Compound, Space group, System, Theory, Strain normal to the (0001) plane [%]
CdB2HfO6, R-3, +2.4% biaxial strain in the (0001) plane, DFT-PBEsol, -2.905
Zn2SSe, P3m1, (0001) in-plane biaxial strain of -0.8%, DFT-r2SCAN, 0.440